formula & system & theory & remark & E$_{B}$(Al 2p3/2) (adsorbate-free surface E$_{vac}$ = 0, calibrated to one experimental line) [eV] \\
\hline
hydroxylated α-Al$_{2}$O$_{3}$(0001) (15.3 bridging OH/nm²) & Al atom (in C3H8AlO2; bonded to 2 O, and to 3 O of the surface) of the adsorbed product of the step O-AlMe(OiPr)* + H2O → O-Al(OH)(OiPr)* + CH4 (earlier: AlMe2(OiPr) monomer binds at O-H and loses Me as CH4), coverage 0.73 per nm² & HSE06 ΔSCF on r2SCAN+rVV10 geometries & its lab check passed, but had no case like this; its calibration, in a metal, may not carry over; the product may have lower forms & 77.68 \\